Simulation summary

Task: estimate the Tersoff (force field) result for ordered Ge0.25Si0.75 in P3m1 (under biaxial strain of -2.4% in the (0001) plane).
Answer: volume 19.9 Å³ per atom

Q: What does GGA-PBEsol give for Cs2HgS2 in Pbam (under biaxial strain of -1.2% in the (010) plane)?
A: The volume is 35.7 Å³ per atom.

Task: estimate the r2SCAN+D3(BJ) result for AlP in Pa-3.
Answer: volume 18.6 Å³ per atom

Task: estimate the r²SCAN result for BiCsNb2O7 in P4/mmm.
Answer: volume 15.6 Å³ per atom